Computed values

monoclinic Cs3NpO2Cl4 (space group No. 15); r2SCAN+rVV10 shifted to the HSE06 gap; refractive index at long wavelengths: 1.63; electronic permittivity: 2.66; refractive index at 589 nm: 1.65; birefringence at long wavelengths: 0.040; birefringence at 589 nm: 0.040; Abbe number: 58
CsRe3S4Br2 (space group P21/c); r2SCAN+rVV10 shifted to the HSE06 gap; refractive index at long wavelengths: 2.60; electronic permittivity: 6.75; refractive index at 589 nm: 2.83; birefringence at long wavelengths: 0.117; birefringence at 589 nm: 0.197; Abbe number: 7.4
monoclinic Sr2TiO(AsO4)2 (space group No. 9); r2SCAN shifted to the HSE06 gap; refractive index at long wavelengths: 1.86; electronic permittivity: 3.46; refractive index at 589 nm: 1.89; birefringence at long wavelengths: 0.077; birefringence at 589 nm: 0.088; Abbe number: 36
triclinic C28H26Cl6N4Pt (space group No. 2); r2SCAN+rVV10 shifted to the HSE06 gap; refractive index at long wavelengths: 1.92; electronic permittivity: 3.68; refractive index at 589 nm: 2.01; birefringence at long wavelengths: 0.418; birefringence at 589 nm: 0.505; Abbe number: 12